DFT results

amorphous SiO$_{2}$ with 4.1 OH/nm², trimethoxy(propyl)silane adsorbed, supercell area of 1.45 nm²; transition-state theory on optB88-vdW//r2SCAN+rVV10 (remark: not checked against measurements; one patch of a glass that a learned potential made; the slab has a lower form); Arrhenius activation energy of molecular desorption (250 °C) 1.59 eV; log10 of the rate constant of molecular desorption in s⁻¹ (150 °C) 1.5; log10 of the rate constant of molecular desorption in s⁻¹ (250 °C) 5.2; log10 of the rate constant of molecular desorption in s⁻¹ (350 °C) 7.6; log10 of the rate constant of molecular desorption in s⁻¹ (450 °C) 9.4